DFT results

Crystal; Symmetry; System; Theory; Remark; Result
LaCuO3; Pnma; -; r2SCAN+U; -; magnetization M 0.00 Bohr magnetons per atom
Sc2Fe3Si; P63/mmc; (0001) surface; r²SCAN; -; E_surf 2.17 J/m²
TbReB4; Pbam, No. 55; -; r²SCAN; 4f moments left out; magnetization M 0.00 Bohr magnetons per atom
HgCd3; P6_3/mmc, No. 194; -; a learned potential, on slabs that it relaxed and DFT didn't; -; "area-weighted surface energy of the Wulff shape (MLIP-relaxed slabs, no DFT relaxation) 0.65 J/m²; relative area of the predominant {hkl} family on the equilibrium crystal shape (ECS), from MLIP-optimized slabs without DFT reoptimization 35 %; flatness of the Wulff construction from slabs optimized with a machine-learned interatomic potential and not with DFT 1.37; elongation of the Wulff polyhedron based on surface slabs relaxed by a machine-learned force field instead of DFT 1; ECS sphericity from MLFF-relaxed slabs without DFT relaxation 0.92"
In6WO12; R-3, No. 148; -; HSEsol; -; "calculated Eg^dir 3.83 eV; calculated band gap with SOC 3.83 eV; density 7.77 g/cm3; decomposition energy ΔEd (compound minus competing phases) 12 meV per atom"
Pr2Rh3Ge; R-3m; -; r²SCAN; -; "shear modulus G 44 GPa; tensile modulus 118 GPa"
FeZn7; Fm-3m; -; r²SCAN; -; E_form 0.01 eV/atom
Ga3Ru(NO2)4(NO3)16; C2, No. 5; -; r2SCAN+rVV10; -; calculated energy band gap 0.81 eV